* HfF4(100) surface, reaction Hf* + 4 F* + 4 SiBr4(g) → Hf vacancy + HfBr4(g) + 4 SiFBr3(g) at a top Hf atom (originally bonded to 6 F), periodic surface cell, 1.52 nm² in area: RPBE//r2SCAN+rVV10 (remark: r2SCAN+rVV10 missed its lab check on which materials etch) overall reaction energy, normalized per atom removed -0.09 eV
* AlMe2Cl adsorbed on TiN(111), with a full layer of NH in the places of the next N, non-dissociative adsorption, θ = 1.08 nm⁻²: vdW-DF2 (remark: not checked against measurements; an idealized termination; counts from the monomer, though the vapour can be largely dimers; a bond of the surface opens) E_slab+ads − E_slab − E_ads,free -0.93 eV
* non-crystalline InGaZnO4 formed by cooling at 270 kelvin per picosecond, In atom (bonded to 5 O; to 6 O without the defect; 2.15 Å from the defect) at an O vacancy holding one H (charge +1; as H on metal; the missing O was bonded to 2 In and 2 Ga; nearest metals Ga at 1.9 Å, In at 2.2 Å, Ga at 2.6 Å, In at 2.8 Å and In at 3.5 Å): r²SCAN (remark: not checked against measurements; a learned potential made the glass; without the cell's charged background, about 0.2 eV higher per unit of positive charge; with the core hole its sign may differ) initial-state In 1s binding energy relative to the average for indium in the defect-free film 0.09 eV, initial-state ΔBE(In 1s) vs. the same atom without the defect 0.32 eV
* gaseous PtMe2(cod), name: (1,5-cyclooctadiene)dimethylplatinum: B2GP-PLYP-D3(BJ)//ωB97X-D3(BJ) (remark: not checked against measurements; more diffuse functions might bind the anion more; the ion is at best metastable; a dipole-bound anion wouldn't show in this basis) electron affinity (adiabatic) -0.18 eV
* N in place of O in the W(001)/Hf0.5Zr0.5O2 (orthorhombic)/W(001) heterostructure, interface 2, 1.8 Å from the electrode's outermost plane, site bonded to 1 W and 2 Zr, 7.5×10¹³ /cm²: PBEsol (remark: one site in one model; not checked against measurements) formation energy with E_F at the electrode Fermi level, relative to N2 and O2 molecules 2.84 eV
* monoclinic ordered Sc0.125Al0.875N in Cm, Co_Sc, atomically ordered alloy, each species in equilibrium with its pure elemental phase: rev-vdW-DF2 with HSE06 band edges (remark: not checked against measurements) defect formation energy at mid-gap 4.80 eV, defect charge state q (E_F at midgap) 0.00 e
* Co (0001), bare, reaction Ru(EtCp)2 → C14H17Ru* + H* (by C-H scission; Ru(EtCp)2 = bis(ethylcyclopentadienyl)ruthenium) at a full inhibitor layer of 3-hexyne (bound by hexyne → C6H9* + ½ H2; 3.4 per nm²), less one molecule per cell,, 1.47 nm² of surface per supercell: r2SCAN+rVV10 (remark: not checked against measurements) TS energy relative to separated reactants 0.20 eV, surface reaction barrier starting from the adsorbed state 1.02 eV, increase in TS energy caused by the inhibitor, relative to the uninhibited surface, each at its best site 0.82 eV, ΔE_rxn (separated reactants → adsorbed products) -0.47 eV
* the reaction RuCl(CO)* → Ru(CO)* + Cl* on Ru(0001): harmonic transition-state theory on rev-vdW-DF2 (remark: this method missed its lab check on barriers) log10 of the forward rate constant in s⁻¹ at 200 °C 8.8, log10 of the forward rate constant in s⁻¹ at 300 °C 9.4, log10 of the forward rate constant in s⁻¹ at 400 °C 9.9, log10 of the backward rate constant in site⁻¹ s⁻¹ at 300 °C and unit coverages 10.6
* extra carbon atom in an interstitial position near the SiO2/SiC(11-20) boundary (4H polytype), defect bonded to 1 C and 2 Si at q = +2 and to 1 C and 2 Si at q = -2, located in amorphous SiO2 0.9 Å from interface 1: r²SCAN (remark: one site in one model; includes a wider rearrangement of the stack; its depth differs with its charge; the same calculation in HSE06 missed its lab check) effective correlation energy U for defect charge q = +1 0.87 eV
* the reaction CH2OH* → HCHO* + H* on Si-terminated NbSi2(10-12): optB88-vdW//rev-vdW-DF2 (remark: the same calculation in rev-vdW-DF2 missed its lab check) forward barrier E_a,fwd, referenced to the adsorbed reactant 0.79 eV
* aqueous half-reaction [VO2Cl2]⁻ + H2O + H⁺ + e⁻ ⇌ [VOCl2(OH)(H2O)]⁻: r2SCAN-D4/SMD//B3LYP-D4 with no outer waters (remark: the same calculation in ωB97M-V/SMD missed its lab check; the method's mean absolute error on like measurements is 0.26 V) standard-state reduction potential referenced to SHE 0.15 V
* the reaction Ta(HI)(NH)I* → Ta(NH)I* + HI* on N-terminated ε-TaN(10-11): rev-vdW-DF2 (remark: this method missed its lab check) forward barrier E_a,fwd, referenced to the adsorbed reactant 0.13 eV
* Ca-doped antipolar orthorhombic Pbca HfO2 with 3.12% Ca on the cation sites and 1.56% charge-compensating O vacancies on the O sites, lattice-matched to the polar phase's (001) plane under -3% biaxial strain, own minimum-energy orientation, cation disorder from a single Hf31CaO63 SQS: HSE06 on r2SCAN+rVV10 geometries (remark: not checked against measurements) highest occupied energy level vs. that of the ferroelectric Pca2_1 film, aligned on the anions -0.19 eV, CBO with respect to the polar Pca21 film, aligned at the anions 0.05 eV
* single hydrogen atom on a perfect, unsupported hexagonal SiO2 double layer, at the penetration transition state: rev-vdW-DF2 on r2SCAN+rVV10 geometries net spin magnetisation 1 μ_B
* gaseous IF5, name: iodine pentafluoride: ωB97M-V//ωB97X-D3(BJ) energy change of the cation on relaxation from the neutral geometry -0.47 eV, anion relaxation energy (E_relaxed − E_neutral geometry) -1.97 eV
* zinc-blende silicon carbide, S_C, N_defect = 1e20 cm^-3, charge state +2, free-carrier scattering omitted: PBEsol (partly with r2SCAN force constants) + T-matrix and Boltzmann transport (remark: the same calculation in r2SCAN missed its lab check on dopants that give free carriers; the defect's scattering is probably a little low) average rate of phonon scattering by defects at 2 THz 0.076 ns⁻¹, average rate of phonon scattering by defects at 3 THz 0.47 ns⁻¹, average rate of phonon scattering by defects at 4 THz 2.1 ns⁻¹, average rate of phonon scattering by defects at 6 THz 47 ns⁻¹, average rate of phonon scattering by defects at 8 THz 120 ns⁻¹, average rate of phonon scattering by defects at 12 THz 55 ns⁻¹
* β-Si3N4(0001) surface terminated with 6.0 OH nm⁻² and 6.0 NH nm⁻², HfCl4 adsorbed, 1.50 nm² of surface per supercell: r2SCAN+rVV10 (remark: includes a surface proton's move; the slab has a lower form) minimum interatomic distance between Hf of the adsorbed molecule and O of the substrate surface 1.94 Å, minimum interatomic distance between Cl of the adsorbed molecule and H of the substrate surface 2.16 Å, maximum relative elongation of the molecule's Hf–Cl bonds on adsorption 8 %, Q_Bader(adsorbate) -0.16 e
* an extra Cu atom in hydrogenated amorphous silicon nitride (SiN:H) with 20% H, Fermi level at mid-gap: r²SCAN (remark: not checked against measurements; the glass is a bond-switching model; the guest binds to a flaw of the glass in some cells) most stable charge state 1 e
* SnNbS2 in P63/mmc, r2SCAN structure: r2SCAN + Boltzmann transport with a constant mean free path (remark: not checked against measurements) three-axis-averaged transverse orbital Δρ/ρ(0) at Bℓ = 100 T nm (ℓ the mean free path) 1.5 %, three-axis-averaged transverse orbital Δρ/ρ(0) at Bℓ = 1000 T nm (ℓ the mean free path) 24 %, orbital LMR at B × MFP = 100 T nm (mean of three axes) 0.53 %, orbital LMR at B × MFP = 1000 T nm (mean of three axes) 4.1 %
* amorphous In2O3, In atom (bonded to 6 O; 2.78 Å from the defect) at interstitial H (charge +1; as a hydroxyl; nearest metals In at 2.6 Å, In at 2.8 Å, In at 2.9 Å, In at 3.2 Å and In at 3.3 Å): r²SCAN (remark: such values missed their lab check, which had only other elements; a learned potential made the glass) C_Q (e²qQ/h) of ¹¹⁵In -222 MHz, quadrupolar asymmetry 0.20
* reaction RuO2(OH)2(g) + e⁻ → RuO2(OH)(g) + OH⁻(g): PBE0-D3(BJ)//ωB97X-D3(BJ) (remark: not checked against measurements) thermochemical threshold at 0 K 1.20 eV
* gaseous ReCl4, name: rhenium tetrachloride: binary-encounter-Bethe (BEB) theory on Hartree-Fock orbitals with an ωB97M-V threshold (remark: not checked against measurements; Hartree-Fock's electronic state may differ from DFT's) k_ion (Maxwellian electrons, k_BT = 2 eV) 2.5e-16 m³/s, k_ion (Maxwellian electrons, k_BT = 3 eV) 2.4e-15 m³/s, k_ion (Maxwellian electrons, k_BT = 5 eV) 1.8e-14 m³/s, k_ion (Maxwellian electrons, k_BT = 10 eV) 1e-13 m³/s
* rutile TiO2 supercell (8 formula units) with 1 Ge substituting for Ti, (110) film coherently strained to IrO2, space group Cm: LDA (remark: not checked against measurements; for one orientation of the dopants) strain energy with respect to the stress-free structure 172.5 meV per formula unit, mean in-plane stress σ_∥ (tension positive) 10.4 GPa, in-plane strain imposed via the basal lattice parameter (positive = tensile) -2.05 %, in-plane epitaxial strain applied through c (positive for tension) 7.67 %
* gaseous Mn(MeCp)(CO)⁻, quartet, anion of: carbonyl(methylcyclopentadienyl)manganese: ωB97X-D3(BJ) vibrational zero-point energy 3.190 eV